DFT results

## bare Pt(111), ordered monolayer of the phosphonic acid C18H39O3P (R-PO(OH)2 → RPO3H* + ½ H2, R = octadecyl), 4.28 molecules per nm², 2 per cell
optB88-vdW on rev-vdW-DF2 geometries results
remark: this kind of calculation missed its lab check; such changes were mostly too negative; noisy by about 0.05 eV
change in work function on coating: -1.84 eV

## clean Al(111), ordered monolayer of the alkyne C14H26 (R-C≡CH → RCC* + ½ H2, R = dodecyl), 3.63 molecules/nm², 1 per cell
optB88-vdW on rev-vdW-DF2 geometries results
remark: this kind of calculation missed its lab check; such changes were mostly too negative; noisy by about 0.05 eV; a thicker slab binds a little more weakly
change in work function on coating: -1.16 eV

## bare WC(0001), ending in W, ordered monolayer of the amine C10H6F17N (R-NH2 → RNH2*, R = 1H,1H,2H,2H-perfluorodecyl), 2.28 molecules/nm², 1 per cell
r2SCAN+rVV10 on rev-vdW-DF2 geometries results
remark: this kind of calculation missed its lab check; such changes were mostly too negative
change in work function on coating: -1.03 eV

## hydroxylated wurtzite ZnO(0001), with 5.6 bridging OH per nm², ordered monolayer of the aminosilane C10H17NSi (O-H* + R-SiMe2(NMe2) → O-SiMe2R* + HNMe2, R = phenyl), 2.77 molecules/nm², 2 per cell
BEEF-vdW on rev-vdW-DF2 geometries results
remark: this kind of calculation missed its lab check; the polar slab has an unscreened field; such changes were mostly too negative; includes a rearrangement of the surface
change in work function on coating (the step in the vacuum level, with no band bending): 1.22 eV

## clean Nb(110), ordered monolayer of the carboxylic acid C5H10O2 (R-COOH → RCOO* + ½ H2, R = butyl), 5.21 molecules/nm², 2 per cell
r2SCAN+rVV10 on rev-vdW-DF2 geometries results
remark: this kind of calculation missed its lab check; such changes were mostly too negative; a carboxylate has bent over, and binds through its carbon too
change in work function on coating: -1.28 eV

## bare RuAl(110), ordered monolayer of the phosphonic acid C4H11O3P (R-PO(OH)2 → RPO3H* + ½ H2, R = butyl), 3.19 molecules per nm², 2 per cell
optB88-vdW on rev-vdW-DF2 geometries results
remark: this kind of calculation missed its lab check; r2SCAN+rVV10's magnetism here may be an artefact; such changes were mostly too negative; noisy by about 0.05 eV
change in work function on coating: -1.34 eV

## clean Rh(111), ordered monolayer of the phosphonic acid C12H11O3P (R-PO(OH)2 → RPO3H* + ½ H2, R = biphenyl-4-yl), 4.6 molecules/nm², 2 per cell
optB88-vdW on rev-vdW-DF2 geometries results
remark: this kind of calculation missed its lab check; such changes were mostly too negative; noisy by about 0.05 eV
change in work function on coating: -2.14 eV

## bare Re(0001), ordered monolayer of the thiol C6H6S (R-SH → RS* + ½ H2, R = phenyl), 5.08 molecules per nm², 2 per cell
optB88-vdW on rev-vdW-DF2 geometries results
remark: this kind of calculation missed its lab check; such changes were mostly too negative; noisy by about 0.05 eV
change in work function on coating: -1.98 eV

## clean W(110), ordered monolayer of the thiol C8H18S (R-SH → RS* + ½ H2, R = octyl), 3.54 molecules/nm², 1 per cell
rev-vdW-DF2 results
remark: this kind of calculation missed its lab check; such changes were mostly too negative
change in work function on coating: -1.81 eV

## clean Ni(111), ordered monolayer of the carboxylic acid C7H5F9O2 (R-COOH → RCOO* + ½ H2, R = 1H,1H,2H,2H-perfluorohexyl), 3.21 molecules/nm², 1 per cell
r2SCAN+rVV10 on rev-vdW-DF2 geometries results
remark: this kind of calculation missed its lab check; such changes were mostly too negative
change in work function on coating: 0.67 eV

## bare ZrN(100) surface, ordered monolayer of the phosphonic acid C12H27O3P (R-PO(OH)2 → RPO3H* + ½ H2, R = dodecyl), 3.82 molecules/nm², 2 per cell
optB88-vdW on rev-vdW-DF2 geometries results
remark: this kind of calculation missed its lab check; such changes were mostly too negative; noisy by about 0.05 eV
change in work function on coating: 0.29 eV

## bare Cu(100), ordered monolayer of the phosphonic acid C6H2F5O3P (R-PO(OH)2 → RPO3H* + ½ H2, R = pentafluorophenyl), 2.63 molecules per nm², 1 per cell
optB88-vdW on rev-vdW-DF2 geometries results
remark: this kind of calculation missed its lab check; such changes were mostly too negative; noisy by about 0.05 eV
change in work function on coating: -0.12 eV

## bare AlN(10-10) surface, ordered monolayer of the thiol C4H10S (R-SH → RS* + H*, R = butyl, H* on a surface anion), 2.59 molecules/nm², 2 per cell
optB88-vdW on rev-vdW-DF2 geometries results
remark: this kind of calculation missed its lab check; such changes were mostly too negative
change in work function on coating (the step in the vacuum level, with no band bending): -0.83 eV

## bare GaN(10-10) surface, ordered monolayer of the phosphonic acid C6H6F9O3P (R-PO(OH)2 → RPO3H* + H*, R = 1H,1H,2H,2H-perfluorohexyl, H* on a surface anion), 2.43 molecules/nm², 2 per cell
BEEF-vdW on rev-vdW-DF2 geometries results
remark: this kind of calculation missed its lab check; such changes were mostly too negative; protons moved, so the layer isn't quite the equation's product
change in work function on coating (the step in the vacuum level, with no band bending): 1.30 eV

## clean Ag(111), ordered monolayer of the phosphonic acid C11H25O3P (R-PO(OH)2 → RPO3H* + ½ H2, R = undecyl), 4.63 molecules/nm², 1 per cell
BEEF-vdW on rev-vdW-DF2 geometries results
remark: this kind of calculation missed its lab check; such changes were mostly too negative
change in work function on coating: -0.50 eV

## bare tetragonal SrTiO3(001), SrO-ended, ordered monolayer of the thiol C6H6S (R-SH → RS* + H*, R = phenyl, H* on a surface anion), 2.2 molecules/nm², 2 per cell
BEEF-vdW on rev-vdW-DF2 geometries results
remark: this kind of calculation missed its lab check; such changes were mostly too negative
change in work function on coating (the step in the vacuum level, with no band bending): 2.37 eV